Calculated properties

When FeNbTe2 (P21/c) is calculated with r²SCAN+rVV10, the resistivity–mean free path product along the worst axis is 219 ×10⁻¹⁶ Ω m² and the charge-current spin polarization P<sub>j</sub> is 76 %.
We ran r²SCAN on Ga<sub>3</sub>ZnAg<sub>2</sub> (Pmm2, No. 25) and found that its resistivity–mean free path product along the worst axis is 10.6 ×10⁻¹⁶ Ω m².
We ran r²SCAN on AlRu<sub>3</sub>Sc<sub>2</sub> (P6<sub>3</sub>/mmc, No. 194) and found that its resistivity–mean free path product along the worst axis is 17.7 ×10⁻¹⁶ Ω m² and its charge-current spin polarization P<sub>j</sub> is -7 %.
We ran r²SCAN on ordered NbGa<sub>1.5</sub>Al<sub>1.5</sub> (P-4m2, No. 115) and found that its resistivity–mean free path product along the worst axis is 143 ×10⁻¹⁶ Ω m².
We ran r²SCAN on Zn<sub>11</sub>Sc<sub>3</sub> (Immm, No. 71) and found that its resistivity–mean free path product along the worst axis is 19.3 ×10⁻¹⁶ Ω m².
When CuSc (Cmcm, No. 63) is calculated with r²SCAN, the resistivity–mean free path product along the worst axis is 18.1 ×10⁻¹⁶ Ω m².
When Ti3RuSe6 (R-3) is calculated with r²SCAN, the resistivity–mean free path product along the worst axis is 46.8 ×10⁻¹⁶ Ω m² and the charge-current spin polarization P<sub>j</sub> is 24 %.
We ran r²SCAN on Sn<sub>6</sub>Mn<sub>6</sub>Y (P6/mmm, No. 191) and found that its resistivity–mean free path product along the worst axis is 25.2 ×10⁻¹⁶ Ω m² and its charge-current spin polarization P<sub>j</sub> is 43 %.
When Y8AuGe5 (I-4) is calculated with r²SCAN, the resistivity–mean free path product along the worst axis is 82.7 ×10⁻¹⁶ Ω m².
When Pd<sub>2</sub>Sc (Pnma, No. 62) is calculated with r²SCAN, the resistivity–mean free path product along the worst axis is 18.0 ×10⁻¹⁶ Ω m².
We ran r²SCAN on FeY<sub>2</sub>B<sub>10</sub> (Pbam, No. 55) and found that its resistivity–mean free path product along the worst axis is 63.5 ×10⁻¹⁶ Ω m².
We ran r²SCAN on Ti2PdCuGa2 (P-6m2) and found that its resistivity–mean free path product along the worst axis is 25.7 ×10⁻¹⁶ Ω m² and its charge-current spin polarization P<sub>j</sub> is -43 %.
When Sn<sub>2</sub>Au<sub>6</sub>Sr<sub>3</sub>Si (P-3m1, No. 164) is calculated with r²SCAN, the resistivity–mean free path product along the worst axis is 24.5 ×10⁻¹⁶ Ω m².
We ran r²SCAN on Mg8AgZn2 (C2/m) and found that its resistivity–mean free path product along the worst axis is 14.7 ×10⁻¹⁶ Ω m².
When RhRu<sub>3</sub>Y<sub>2</sub> (R-3m, No. 166) is calculated with r²SCAN, the resistivity–mean free path product along the worst axis is 21.5 ×10⁻¹⁶ Ω m².
We ran r²SCAN on Bi<sub>4</sub>Pd<sub>15</sub>Y (P4/mmm, No. 123) and found that its resistivity–mean free path product along the worst axis is 42.9 ×10⁻¹⁶ Ω m².
We ran r²SCAN on RhRu<sub>3</sub>La<sub>2</sub>Ge<sub>4</sub> (P-4m2, No. 115) and found that its resistivity–mean free path product along the worst axis is 24.9 ×10⁻¹⁶ Ω m².
When YPtZn (Pnma) is calculated with r²SCAN, the resistivity–mean free path product along the worst axis is 40.4 ×10⁻¹⁶ Ω m².
When Zn<sub>2</sub>RhMgBa (P4/mmm, No. 123) is calculated with r²SCAN, the resistivity–mean free path product along the worst axis is 17.3 ×10⁻¹⁶ Ω m².
When CaCo2Si3 (Cmcm) is calculated with r²SCAN, the resistivity–mean free path product along the worst axis is 22.4 ×10⁻¹⁶ Ω m².
We ran r²SCAN on RhYSbO (P4/nmm, No. 129) and found that its resistivity–mean free path product along the worst axis is 444 ×10⁻¹⁶ Ω m².
When IrTcCeSi<sub>2</sub> (I-4m2, No. 119) is calculated with r²SCAN, the resistivity–mean free path product along the worst axis is 25.4 ×10⁻¹⁶ Ω m² and the charge-current spin polarization P<sub>j</sub> is -43 %.
When Ir<sub>9</sub>CoMn<sub>2</sub> (P4/mmm, No. 123) is calculated with r²SCAN, the resistivity–mean free path product along the worst axis is 19.5 ×10⁻¹⁶ Ω m².
We ran r²SCAN on AlCuAsO (P4/nmm, No. 129) and found that its resistivity–mean free path product along the worst axis is 251 ×10⁻¹⁶ Ω m².
We ran r²SCAN on Mn<sub>5</sub>Si (C2/m, No. 12) and found that its resistivity–mean free path product along the worst axis is 21.3 ×10⁻¹⁶ Ω m² and its charge-current spin polarization P<sub>j</sub> is -14 %.
When Al<sub>2</sub>Ir<sub>2</sub>Sr (I4/mmm, No. 139) is calculated with r²SCAN, the resistivity–mean free path product along the worst axis is 21.0 ×10⁻¹⁶ Ω m².
When AuPt<sub>4</sub> (Immm, No. 71) is calculated with r²SCAN, the resistivity–mean free path product along the worst axis is 11.7 ×10⁻¹⁶ Ω m².
When Al<sub>2</sub>GaSc<sub>2</sub> (P4/mbm, No. 127) is calculated with r²SCAN, the resistivity–mean free path product along the worst axis is 18.7 ×10⁻¹⁶ Ω m².
We ran r²SCAN on Ga<sub>2</sub>Rh<sub>4</sub>FeMg (P4/mmm, No. 123) and found that its resistivity–mean free path product along the worst axis is 30.6 ×10⁻¹⁶ Ω m² and its charge-current spin polarization P<sub>j</sub> is 40 %.
When AlPdNbTi (P4mm, No. 99) is calculated with r²SCAN, the resistivity–mean free path product along the worst axis is 22.4 ×10⁻¹⁶ Ω m².
We ran r²SCAN on Pd<sub>3</sub>NiTi<sub>2</sub>HfAs<sub>4</sub> (Pm, No. 6) and found that its resistivity–mean free path product along the worst axis is 206 ×10⁻¹⁶ Ω m².
When MnMgSbO<sub>6</sub> (P-31c, No. 163) is calculated with r²SCAN+U, the resistivity–mean free path product along the worst axis is 58.7 ×10⁻¹⁶ Ω m² and the charge-current spin polarization P<sub>j</sub> is 100 %.